First-principles data

[DFT (r2SCAN)] Ba5Ga2Ge (space group #140): magnetisation = 0.063 T, spin polarisation at Fermi level = 65 %
[DFT (r2SCAN)] Ag2Au2BaCa (space group #164): quadrupole coupling size (Ca) = 1.33 MHz, highest NQR line (Ca) = 0.285 MHz, field gradient Vzz (Ag) = 8.14 ×10²¹ V/m², field gradient's asymmetry (Ag) = 0.00
[r2SCAN+U] O12P4W (space group #15): magnetic moment = 0.00 μB/atom
[DFT (r2SCAN)] Ca4CuPt (space group #15): formation energy = -0.40 eV/atom
[DFT (r2SCAN)] Ba6Ca2Sr (space group #69): states at the Fermi level per eV per atom of its element (Ba 5d) = 0.74, states at the Fermi level per eV per atom of its element (Sr 4d) = 0.54, states at the Fermi level per eV per atom of its element (Ca 3d) = 0.37
[hybrid DFT (HSE06)] RhSeF (space group C2/m): calculated band gap = 1.97 eV
[r2SCAN+rVV10] Sr6Si2NCl (space group Fm-3m): formation energy = -0.83 eV/atom
[DFT (r2SCAN)] MnNi4Sc (space group #216): bulk modulus = 164 GPa
[DFT (r2SCAN)] HfMg2Sc2 (space group #139): field gradient Vzz (Sc) = -0.13 ×10²¹ V/m², field gradient's asymmetry (Sc) = 0.00, quadrupole coupling size (Sc) = 0.690 MHz, highest NQR line (Sc) = 0.148 MHz, field gradient Vzz (Mg) = 0.03 ×10²¹ V/m², field gradient Vzz (Hf) = 9.11 ×10²¹ V/m²
[r2SCAN+rVV10] BaBr6CdCs2 (space group #14): quadrupole coupling size (Ba) = 5.69 MHz, highest NQR line (Ba) = 3.26 MHz, field gradient Vzz (Cd) = -0.58 ×10²¹ V/m², field gradient's asymmetry (Cd) = 0.84
[hybrid DFT (HSE06)] At2HNp (space group #160): calculated least direct gap = 2.84 eV
[r2SCAN+rVV10] Ba2SnSe3F2 (space group Pnma): mean Bader charge (Ba) = 1.60 e, mean Bader charge (Sn) = 1.29 e, mean Bader charge (Se) = -0.92 e, mean Bader charge (F) = -0.86 e
[DFT (r2SCAN)] Al2InIr3 (space group #123): states at the Fermi level = 0.30 per eV per atom
[r2SCAN+rVV10] C12H16FeN2O8 (space group #12): field gradient Vzz (N) = -7.16 ×10²¹ V/m², field gradient's asymmetry (N) = 0.16, quadrupole coupling size (N) = 3.54 MHz, highest NQR line (N) = 2.80 MHz, field gradient Vzz (Fe) = 18.8 ×10²¹ V/m², field gradient's asymmetry (Fe) = 0.37
[DFT (r2SCAN)] AuNb2Ru (space group #123): interband ε2 (3 eV) = 19, interband ε2 (5 eV) = 12
[DFT (r2SCAN)] CuScZr2 (space group #139): absorption of a small sphere in water (400 to 700 nm) = 17 μm²/μm³, absorption of a small sphere in water (700 to 1350 nm) = 4.3 μm²/μm³